| formula | space group | case | method | remark | ΔEf [eV] |
|---|---|---|---|---|---|
| ordered Zr₀.₅Ti₀.₅O₂ | I4₁/a | neutral zirconium vacancy (VZr), pure-element reservoirs, 24-atom supercell | MACE-MPA-0+D3(BJ) (machine-learned potential) | - | 15.70 |
| Ga₃P₂Sb | I-4m2 | neutral gallium-on-phosphorus antisite defect (GaP), pure-element reservoirs, 30-atom supercell | PBEsol | - | 1.81 |
| Cu₂ScN₂I | P-6m2 | neutral nitrogen vacancy (VN), pure-element reservoirs, 24-atom supercell | rev-vdW-DF2 | - | -0.66 |
| chalcopyrite lithium indium ditelluride | - | neutral lithium-on-indium antisite defect (LiIn), pure-element reservoirs, 32-atom supercell | r2SCAN | - | 1.56 |
| Pd₄Pt | R-3m | neutral palladium vacancy (VPd) (next to 9 Pd and 3 Pt), palladium-rich, 35 atoms/cell | PET-MAD-S 1.6 (machine-learned potential) | - | 1.26 |
| Al₃PAs₂ | Cc | neutral aluminum vacancy (VAl) (site 2 of 3), pure-element reservoirs, 36-atom supercell | PBEsol | - | 4.33 |
| 2H-WSSe | - | neutral selenium vacancy (VSe), pure-element reservoirs, 24-atom supercell | r2SCAN+rVV10 | - | 3.03 |
| AuPd | R-3m | neutral palladium-on-gold antisite defect (PdAu), gold-rich, 32 atoms/cell | PBE | doubtful: it includes the strain energy of another functional's geometry | 0.00 |